With r2SCAN, we obtain for Li3Zn2Sn4 (P63/mmc) a crystallographic density Dx of 5.34 g/cm3, an energy above the convex hull of competing phases of -12 meV atom⁻¹, a cohesive energy of 2.58 eV per atom and a total density of states (TDOS) at EF of 0.20 per eV per atom.

With r2SCAN, we obtain for HfMoN (P4/nmm) a hyperbolic bandwidth of 0.00 eV, a chroma in the L*a*b* color space of 9, a L* of 70, a colour coordinate a* of 6, a CIE b* of -6 and a lowest plasma energy ħω_p over all polarisations of 4.40 eV.

Calculations on ordered Mg0.5Zn0.5Te0.5Se0.5 (P3m1) (temperature: 900, bands: hse06, carriers: electrons, doping: 19) with perturbation theory (r2SCAN) yield a high-frequency dielectric constant used as input to AMSET of 5.8.

With r2SCAN+U, we obtain for NaSrVF6 (P212121) (remark: the magnetic order is undecided) a net magnetization of 0.22 μB/atom.

Calculations on half-Heusler TiPdSn with r2SCAN yield a r2SCAN-calculated ε_inf of 21.50.

Calculations on the (10-10) surface of Sc3SiN2 (P63/mmc) with r2SCAN yield an E_vac − EF of 2.85 eV.

With Boltzmann equation in r2SCAN+U, with K's mass set to 120, we obtain for KNaMnO2 (C2/m) (temperature: 300, mass of: K, mass: 120.0) (remark: without scattering by spins) a Tr(κph)/3 at room temperature from the phonon Boltzmann equation at the r2SCAN+U level, with one atomic species assigned a different mass of 3.17 W/(m·K), a phonon thermal conductivity κph in the best heat-conducting direction at room temperature with the mass of one atomic species altered (Boltzmann transport, r2SCAN with a Hubbard U correction) of 4.93 W/(m·K), a r2SCAN+U BTE phonon thermal conductivity κph in the direction of poorest heat conduction at room temperature, with one element's atomic mass changed of 1.60 W/(m·K), a lattice thermal conductivity anisotropy ratio κ_max/κ_min at room temperature (BTE, r2SCAN+U, one element's mass changed) of 3.08, a mean lattice thermal conductivity κl at room temperature with all elements monoisotopic and one assigned a different mass (Boltzmann transport, r2SCAN with a Hubbard U) of 3.19 W/(m·K) and a κL along a at room temperature (r2SCAN+U BTE, one element's mass changed) of 4.70 W/(m·K).

With r2SCAN, we obtain for As2S2O9 (P21/c) a net magnetization of 0.00 μB/atom.

Calculations on InSnTe2 (R-3m) with LDA yield a volume of 29.3 Å3/atom.

With r2SCAN's bands fitted to HSE06's (with spin-orbit coupling), we obtain for Ge3P4 (I-42m) (temperature: 600, bands: hse06, carriers: electrons, doping: 19) an input bandgap (HSE06+SOC) of 0.53 eV.

With r2SCAN, we obtain for baryte (BaSO4) a largest eigenvalue of κ_lat (r2SCAN, phonon BTE, T = 300 K) of 0.93 W/(m·K) and a lattice thermal conductivity enhancement on isotopic purification at room temperature (r2SCAN) of 0.22 %.

Calculations on the (101) surface of RbNa2NbO4 (P21/m) with r2SCAN (remark: perhaps lowered by a distortion) yield a specific surface energy of 0.37 J/m^2.

With r2SCAN with independent particles and HSEsol's gap, at 589 nm, we obtain for Rb2CdSnS4 (I-42m) (gap: own, wavelength: 589, thickness: 500) a real part of the refractive index at 589 nm (provided the direct gap exceeds the photon energy) of 2.25 and a birefringence at 589 nm (if below the direct band gap) of 0.196.

Calculations on ZnMnTi2O6 (R3) with r2SCAN+U yield a formation energy of -2.72 eV per atom.

Calculations on MgCu4In (F-43m) with anisotropic Eliashberg theory in r2SCAN yield an anisotropic Eliashberg Tc with the r2SCAN functional (incl. SOC correction, if any) of 0.1 K.

Calculations on Cu2MgSiSe4 (I-42m) with r2SCAN yield a crystallographic density Dx of 4.69 g/cm3, an energy above the convex hull of competing phases of 15 meV atom⁻¹ and a cohesive energy of 3.68 eV per atom. In the lab, Cu2MgSiSe4 (orthorhombic, Pmn21) shows a density of 4.676 g/cm³ (single crystal, calculated from X-ray cell).

With r2SCAN, we obtain for HfZr3O (Pm-3m) a net magnetization of 0.00 μB/atom.

With r2SCAN, we obtain for LiCd2InSe4 (Pmn21) a bulk modulus K of 41 GPa.

Calculations on PbMnO(BO3) (Pnma) with r2SCAN+U yield a formation energy of -2.12 eV per atom.

With PBEsol, we obtain for AgZn5 (P-62m) a formation energy of -0.05 eV per atom.

With r2SCAN, we obtain for the (010) surface of Cu3AsSe3S (Cm) a specific surface energy of 0.31 J/m^2.

With r2SCAN, we obtain for L12 FePd3 a crystallographic density Dx of 10.81 g/cm3, an energy above the convex hull of competing phases of 2 meV atom⁻¹, a cohesive energy of 4.39 eV per atom and a total density of states (TDOS) at EF of 0.46 per eV per atom.

Calculations on Na2HgI4 (I-42m) with r2SCAN+rVV10 yield a formation energy of -0.91 eV per atom.

Calculations on Sc3AlN2 (P63/mmc) (element: Al, at: M) with r2SCAN, harmonic yield an RMS displacement of Al along one axis at 0 K (r2SCAN) of 0.0637 Å and an RMS displacement of Al along one axis at 298 K (r2SCAN) of 0.115 Å.